Simulation summary

We ran B3LYP-D4/C-PCM on splitting of Si(OSiH3)(OH)2–CH3 (a cluster mimicking low-k organosilica) at the Si–C bond by H3PO4 under aqueous conditions (3 further explicit waters, etchant at 1 mol/L, direct path with no adduct) (remark: this method missed its lab check; a lower path may exist) and found that its Gibbs energy rise at 25 °C (between the two points that set ωB97M-V's barrier) is 197.2 kJ/mol.